Calculations on monoclinic ordered Hf0.25Zr0.75O2 (space group Pm) with DFT-r2SCAN yield a mean distance from Hf to its 9 nearest neighbours of 2.271 Å and a mean distance from Zr to its 9 nearest neighbours of 2.277 Å.
Calculations on HfTa3Pd2Sb6 (space group Fmm2) with DFT-r2SCAN yield a mean distance from Hf to its 9 nearest neighbours of 2.947 Å.